Formula; Space group; Case; Theory; Remark; Result
Ir3 Pt1 Sn8; Pm-3m; -; DFT (PBEsol); -; elastic Debye temperature 226.8 K
Bi4Te3S3; Pmn21; +0.75% shear strain between [010] and [100]; rVV10; -; lowest optical phonon at the zone centre (negative if imaginary) 11.21 cm⁻¹
Bi2 Ca1 O1 S3; Cm; -; DFT (PBEsol); -; "highest zone-centre vibration of the computed cell 356.2 cm⁻¹; energy of mixing from CaBi2O4 and CaBi2S4 in the C2/m structure 52.17 meV/atom"
InAl4Sb2P3; Cm; -; DFT (PBEsol); doubtful; hole mass (harmonic mean over directions) 0.360 m_e
HgPbSe2; P-4m2; -; PET-OMat-S (machine-learned potential); -; volume 35.7 Å³/atom
L10 CoPt; P4/mmm; -2.4% uniaxial strain along [110]; PBEsol+DMFT; -; "largest lasting moment of a d shell in the paramagnet 1.440 μB; largest instantaneous moment of a d shell 1.860 μB; mass enhancement of the quasiparticles 3.388"
O6 Pb2 Sn1; C2/m; -; SCAN; doubtful: it includes the strain energy of another functional's geometry; formation energy -1.25 eV/atom
MgYNO; Pmc21; -; DFT (PBEsol); -; "lowest optical phonon at the zone centre (negative if imaginary) 106.7 cm⁻¹; mean electronic relative permittivity 5.062; long-wavelength refractive index (mean over directions) 2.250"
Au1 Cu1 Ge1 Mn1 Se4; I-4; -; DFT (r2SCAN); -; calculated band gap 0.00 eV
stannite-type Cu2CdSnSe4; -; -3.6% equibiaxial strain in (100), other strain components zero; DFT (r2SCAN); -; "mean distance to the nearest neighbour 2.409 Å; shortest distance from Se to its first shell of neighbours 2.357 Å; longest distance from Se to its first shell of neighbours 2.598 Å"
Ca1 Sc1 Se2; P4/mmm; -; DFT (r2SCAN); -; elastic Debye temperature 371.6 K
Au3 V1; Pm-3m; -; DFT (r2SCAN); -; volume 17.1 Å³/atom